- (-111)-oriented monoclinic HfO2 with a hydroxylated surface holding 2.3 terminal OH, 2.3 bridged OH and 2.3 H2O per square nanometre, N atom (in C12H33HfN4; bonded to 2 C and Hf; one of 2 alike) of reacted Hf(NEtMe)4 (turned into C12H33HfN4 (with H from the slab, on Hf and O)), adsorbate coverage of 0.76 per nm²: PBEsol ΔSCF on r2SCAN+rVV10 geometries (remark: its lab check passed, but had no case like this; other products may be lower) binding energy Eb of the nitrogen 1s level with respect to the vacuum level of the surface without adsorbates (calibrated to one measured line) 402.46 eV
- distorted, bare (100) slab of cubic TaN, N atom (bonded to N, and to Ta of the surface) of intact adsorbed N2, adsorbate coverage of 0.65 per nm²: r2SCAN ΔSCF on r2SCAN+rVV10 geometries (remark: its lab check passed, but had no case like this; the thin slab distorts; the surface is metastable, as it has a lower form; the slab is probably too thin, so it may be 0.4 eV off) N 1s core-level binding energy relative to EF (calibrated against one experimental peak) 397.98 eV, nitrogen 1s core-electron binding energy shift (ΔCEBE) from the same level in the substrate -0.45 eV, ΔBE_initial(N 1s) vs. substrate peak -0.15 eV, core-hole screening contribution to the N 1s BE shift relative to the substrate signal -0.30 eV